Simulation summary

crystal, symmetry, theory, remark, enthalpy of mixing ΔH_mix from the Pm end members Ga₃AlAs₄ and Ga₃AlSb₄ [meV atom⁻¹]
Ga₃AlSb₂As₂, "Pm, monoclinic", LAK, doubtful: it includes the strain energy of another functional's geometry, 29.32